Calculated properties

With transition-state theory on optB88-vdW//r2SCAN+rVV10 (no better than guessing on published processes), we obtain for the initial uptake of HfCl4 after the inhibitor 3-hexyne (100 Pa; a layer with a one-molecule gap in each cell wherever it stays) on bare Cu(111) vs. monoclinic ZrO2(-111) hydroxylated to 4.5 nm⁻² bridging OH (precursor at 10 Pa) (remark: r2SCAN+rVV10 missed its lab check on sticking probabilities; first steps on ideal surfaces, not a film's selectivity; the limits are for a further step that takes 1 s or no time; this approach missed its lab check on selectivity; uptake on ZrO2 is rough) a lower bound on the orders of magnitude by which uptake is faster on Cu(111) than on ZrO2 at 150 °C of -8.1, a lower bound on the orders of magnitude by which uptake is faster on Cu(111) than on ZrO2 at 250 °C of -9.6, a lower bound on the orders of magnitude by which uptake is faster on Cu(111) than on ZrO2 at 350 °C of -10.6, a log10(uptake rate on Cu(111) / uptake rate on ZrO2) at 150 °C, upper limit of 0.0, a log10(uptake rate on Cu(111) / uptake rate on ZrO2) at 250 °C, upper limit of 0.0 and a log10(uptake rate on Cu(111) / uptake rate on ZrO2) at 350 °C, upper limit of 0.0.